First-principles data

Crystal & Symmetry & Case & Functional & Remark & Result \\
\hline
alpha-Al2O3 & R-3c & N on O's site next to a vacancy of Al, charge -3, spin 1/2, about C1 symmetry, nucleus: O with 3 Al at 1.76 to 1.85 Å, 2.7 Å from the atom with the most spin & DFT-HSE06 & - & net p spin on the atom (in its PAW sphere) 0.012 electrons \\
gas-phase dissociative ionization e⁻ + AlH2(NHMe) → AlH(NHMe)⁺ + H + 2 e⁻ & - & - & PBE0-D3(BJ)//ωB97X-D3(BJ) & not checked against measurements & thermochemical threshold energy at 0 K 10.28 eV \\
gas-phase reaction [Zn(SiMe3)2]2 → 2 Zn(SiMe3)2 & - & - & a collision-limit estimate on ωB97M(2)//PBE0-D3(BJ) & not checked against measurements; the dimer is a loose pair; at the collision or kT/h limit & log10 of an upper bound on the high-pressure rate constant in s⁻¹ (200 °C) 13.0 \\
gaseous IrBr2 & - & name: iridium dibromide & ωB97M-V without VV10//ωB97X-D3(BJ) & - & dipole moment 0.00 D \\
pristine Si(001)(2×1) & - & band of the antisymmetric Si-Cl stretch of Cl bonded to Si (one mode per cell) at the reacting site after the step SiH2Cl2(g) → SiHCl2* + H* (at the two atoms of one dimer (bare Si and bare Ge)), supercell cross-section 2.4 nm² & rev-vdW-DF2 & the product may have lower forms & harmonic wavenumber 543 cm-1 \\
amorphous InGaZnO_x (In/Ga/Zn molar ratio 1/3/2) & - & Ga atom (bonded to 4 O; 3.83 Å from the defect) at interstitial H (charge -1; as H on metal; nearest metals Ga at 1.6 Å, Ga at 2.5 Å, Zn at 2.8 Å, Zn at 2.9 Å and Zn at 3.4 Å) & HSE06 on r²SCAN geometries & such values missed their lab check; a learned potential made the glass; usually not the lowest form at this charge; includes a lasting rearrangement of the glass & quadrupole coupling C_Q of ⁷¹Ga -12.6 MHz \\
tetragonal polymorph of ZrO2 (P42/nmc) with 6.25% of its cation sites taken by La and 6.25% by Nb & - & zero stress, one Zr28La2Nb2O64 special quasirandom structure (SQS) & r²SCAN+rVV10 & - & mean Born effective charge of La 4.29 e; mean Born effective charge of Zr 5.46 e; mean Born effective charge of Nb 6.05 e; mean Born effective charge of O -2.71 e \\
a-InGaZnO4 (cooling rate 3 K/ps) & - & O atom (bonded to 1 In, 1 Ga and 1 Zn; 3.11 Å from the defect) at interstitial H (charge +1; as a hydroxyl; nearest metals Zn at 2.4 Å, In at 2.6 Å, In at 2.7 Å, Zn at 2.9 Å and Zn at 3.0 Å) & DFT-r2SCAN & such values missed their lab check; a learned potential made the glass & quadrupole coupling C_Q of ¹⁷O 4.09 MHz; field-gradient asymmetry η 0.82 \\
SiH2Cl2/HfSi(210) (Si termination, lattice parameters b < c < a) & - & - & r²SCAN+rVV10//rev-vdW-DF2 & the same calculation in rev-vdW-DF2 missed its lab check on binding energies & harmonic free energy of adsorption at 10 Pa (200 °C) -0.50 eV; harmonic free energy of adsorption at 10 Pa (300 °C) -0.24 eV; harmonic free energy of adsorption at 10 Pa (400 °C) 0.01 eV \\
gas-phase dissociation AlMe2(OiPr) → AlMe2 + OiPr & - & - & CCSD(T)//ωB97X-D3(BJ) & not checked against measurements & bond dissociation energy at 0 K 5.18 eV \\
gas-phase ion-pair dissociation e⁻ + TaCl2Br2 → TaCl2Br⁺ + Br⁻ + e⁻ & - & - & B2GP-PLYP-D3(BJ)//ωB97X-D3(BJ) & not checked against measurements & thermochemical threshold energy at 0 K 7.98 eV \\
the reaction Ru(acac)3(g) + 3/2 CH3OH(g) → Ru(s) + 6 C2H4(g) + 3 CO2(g) + 3/2 HCHO(g) & - & acac: acetylacetonate & ωB97M-V with measured sublimation enthalpies & this method missed its lab check & reaction enthalpy at 298 K 3.60 eV \\
bilayer of α-In2Se3 (fourfold side up) on α-In2Se3 (fourfold side down) with its upper layer shifted 1/6 of the cell's long diagonal from AbBcA AcBbA stacking & - & at +4% biaxial strain, sites lettered from the bottom, anions in capitals, AbBcA BaCcB is at 1/3 & r²SCAN+rVV10 & not checked against measurements & energy relative to AbBcA BaCcB stacking 75.99 meV per unit cell; interlayer spacing between the facing atomic planes 3.325 Å; electrostatic potential step (vacuum above minus below) 24.3 mV \\
pseudomorphic Zr on a MoS2 monolayer & - & 3 monolayers & r²SCAN+rVV10 & - & work function 4.15 eV; shortest distance from the first layer to substrate S 2.58 Å; magnitude of the top layer's Hirshfeld spin moment per atom 0.83 μB; top layer's d-band centre relative to the Fermi level 1.46 eV \\
clean (110) surface of molybdenum & - & surface Mo atom (bonded to 10 Mo, and to N of the adsorbate; 0.1 Å above the adsorbate-free surface's top heavy atom; one of 2 alike) beside the adsorbed product of the step SiH3(NiPr2) → SiH3* + NiPr2*, surface coverage 0.89 nm⁻² & r²SCAN+rVV10 & the product may have lower forms & shortest bond length Mo-Mo 2.65 Å; longest bond length Mo-Mo 3.20 Å; bond length Mo-N (to the adsorbate) 2.22 Å \\
initially clean Cu(100) after adsorption of 15.8 Cl atoms per nm² & - & removal of one surface atom as CuCl2(g), 1.01 nm^2 surface supercell & r²SCAN+rVV10 & not checked against measurements; a rebuilt layer, which a real surface needn't reach; an upper bound & removal energy (at the easiest site found, with any ligands taken from the surface) 2.20 eV \\
*CHCHCHCCHCHO → *CHCHCHCCHCO + *H over Ir(111) & - & - & RPBE//rev-vdW-DF2 & not checked against measurements & reaction energy (each species adsorbed separately) -0.39 eV \\
polar orthorhombic (Pca21) ZrO2 with Ti on 6.25% of the cation sites & - & (001) film at +2% biaxial strain, one quasi-random Zr30Ti2O64 cell & r²SCAN+rVV10 & - & mean Bader charge of Ti 2.35 e; mean Bader charge of Zr 2.69 e; mean Bader charge of O -1.33 e \\
Al(111) with a top layer of composition Al0.75In0.25 & - & - & RPBE & the added element's arrangement is assumed & work function 3.9 eV \\
layered hexagonal (held flat) AlN with Ca on 8.33% of the cation sites and Si on 8.33% of the cation sites & - & clamped to the wurtzite phase's (0001) plane at +1% biaxial strain, one quasi-random Al40Ca4Si4N48 cell & DFT-r2SCAN & not checked against measurements & lattice constant a 3.176 Å; lattice constant c 4.426 Å \\
amorphous InGaZnO_x (In/Ga/Zn molar ratio 1/3/6) & - & Zn atom (with a share of the trapped electrons; neighbours O at 1.90, 2.06 and 2.10 Å; nearest metal In at 2.58 Å; 5.87 Å from the defect) at an O vacancy holding one H (charge -1; as H on metal; the missing O was bonded to 1 In, 1 Ga and 1 Zn; nearest metals Ga at 2.1 Å, Zn at 2.3 Å, Zn at 3.1 Å, In at 3.4 Å and Zn at 3.5 Å) & DFT-r2SCAN & a learned potential made the glass; it may ionize in a larger cell; metals trap two of the electrons, and in HSE06 such forms are almost never as stable as charge +1 & gain of s electrons in the atom's sphere (relative to the same atom without the defect) 0.07 \\
wurtzite GaN doped with 33.3% Gd on the cation sites & - & (0001) thin film under -1% biaxial strain, one quasirandom Ga32Gd16N48 supercell, monodomain state & DFT-PBEsol & not checked against measurements & elastic constant C11 219 GPa; elastic constant C12 120 GPa; elastic constant C13 116 GPa; elastic constant C33 223 GPa; elastic constant C44 49 GPa \\
interstitial H near the interface of SiO2 on Si(111) & - & 0.1 Å into the amorphous SiO2 from interface 2, bonded to 2 Si at charge +1, bonded to 1 Si at charge -1 & DFT-r2SCAN & one site in one model; a metastable level in HSE06; the same calculation in HSE06 missed its lab check & transition level above valence band of Si (+1/0) 0.65 eV; transition level above valence band of Si (0/-1) 0.62 eV \\
baddeleyite-type HfO2 & - & F substitutional on O (FO), charge state +1, at the O site coordinated by 3 Hf at 2.04–2.14 Å & DFT-r2SCAN & such values missed their lab check & initial-state O 1s binding-energy shift from the perfect crystal (one atom 2.5 Å from the defect's centre, the lower in value of 2 sorts there) 0.27 eV; initial-state O 1s binding-energy shift from the perfect crystal (one atom 2.5 Å from the defect's centre, the higher in value of 2 sorts there) 0.38 eV; initial-state O 1s binding-energy shift from the perfect crystal (one atom 2.7 Å from the defect's centre) 0.24 eV; initial-state O 1s binding-energy shift from the perfect crystal (mean over 3 atoms 2.8 Å from the defect's centre) 0.25 eV; initial-state O 1s binding-energy shift from the perfect crystal (mean over 2 atoms 2.9 Å from the defect's centre) 0.23 eV; initial-state O 1s binding-energy shift from the perfect crystal (one atom 3.0 Å from the defect's centre) 0.25 eV \\